Zr2VCoH6 [Amm2] by MACE-MPA-0 (machine-learned potential) (remark: without LO-TO splitting) -> highest Γ-point phonon frequency 1714 cm-1